Calculated properties

| compound | space group | system | theory | remark | result |
|---|---|---|---|---|---|
| β-Cu2P2O7 | C2/m | at 12 GPa | PBEsol | - | distance from O to its farthest first-shell neighbor 1.558 angstrom; (V − V_0)/V_0 -9.982 % |
| indium(I) chloride | - | two-dimensional structure, on the lattice of InBr | GLLB-SC | - | theoretical bandgap 4.94 eV |
| TiAgAl2 | P4/mmm | at 3 GPa | SevenNet-0 (machine-learned potential) | - | volume 16.1 Å³/atom |
| chromium antimonate | Cmcm, no. 63 | - | HSE06 | not the ground state | magnetic moment per atom 0.50 μ_B/atom |